{"formula": "Mg₂HgS₃", "sg": "Fdd2", "xc": "r2SCAN's bands fitted to HSE06's (with spin-orbit coupling)", "band gap of the bands used, in HSE06 with spin-orbit coupling [eV]": 2.74}
{"formula": "HfBeB", "sg": "P-6m2", "case": "spin-orbit: if heavy", "xc": "the Boltzmann equation for a metal (on r2SCAN's electron-phonon coupling, with PBEsol's spin-orbit correction)", "phonon-limited resistivity at 300 K [μΩ cm]": 10.89, "phonon-limited resistivity at 300 K along the best direction in r2SCAN, with any correction for spin-orbit coupling [μΩ cm]": 10.44, "ratio of the highest to the lowest resistivity by direction in r2SCAN, with any correction for spin-orbit coupling": 1.14, "mean free path of electrons at 300 K in r2SCAN, with any correction for spin-orbit coupling [nm]": 9.3, "Drude lifetime of the electrons at 300 K in r2SCAN, with any correction for spin-orbit coupling [fs]": 12.4, "resistivity at 300 K of a square wire 8 nm wide in r2SCAN, with any correction for spin-orbit coupling [μΩ cm]": 20.5}
{"formula": "ordered Ga₀.₅Al₀.₅I₂", "sg": "P2₁2₁2₁", "xc": "r²SCAN", "density [g/cm³]": 3.81, "cohesive energy [eV/atom]": 2.56}
{"formula": "HgMoAs₂Se₂", "sg": "P3m1", "xc": "r²SCAN", "electronic permittivity by r2SCAN": 14.15}